First-principles data

| crystal | symmetry | functional | result |
|---|---|---|---|
| Ca₂ZnHfS₅ | Cmc2₁, #36 | r2SCAN meta-GGA | average partial charge on calcium by Bader partitioning 1.55 e; average partial charge on zinc by Bader partitioning 0.93 e; average partial charge on hafnium by Bader partitioning 2.27 e; average partial charge on sulfur by Bader partitioning -1.26 e |
| Sr10Si10O | Immm | r2SCAN meta-GGA | average partial charge on strontium by Bader partitioning 1.34 e; average partial charge on silicon by Bader partitioning -1.19 e; average partial charge on oxygen by Bader partitioning -1.54 e |
| CoPt₃Sb₈ | R3̄, #148 | r2SCAN meta-GGA | average partial charge on cobalt by Bader partitioning -0.20 e; average partial charge on platinum by Bader partitioning -0.89 e; average partial charge on antimony by Bader partitioning 0.36 e |
| La₂Ir₄CuP₃ | P4̄m2, #115 | r2SCAN meta-GGA | average partial charge on lanthanum by Bader partitioning 1.62 e; average partial charge on iridium by Bader partitioning -0.65 e; average partial charge on copper by Bader partitioning 0.14 e; average partial charge on phosphorus by Bader partitioning -0.26 e |